Computed values

[DFT (r2SCAN)] GaRuTaV in F-43m: V spin moment magnitude (with SOC) = 2.23 Bohr magnetons, Ru spin moment magnitude (with SOC) = 0.27 Bohr magnetons, net spin moment with SOC = 2.94 μB per formula unit
[r²SCAN+SOC] Rh2SnY in Fm-3m: orbital magnetic moment of rhodium with spins along the a axis = 0.025 Bohr magnetons